Computed values

Crystal; Symmetry; Method; Result
As₂Te₂S; #166; vdW-DF-cx; density 5.84 g/cm³
ferroelectric rubidium dihydrogen phosphate; #43; DD-r²SCANH with spin-orbit coupling; excess of the least direct gap over the band gap by DD-r2SCANH 0.00 eV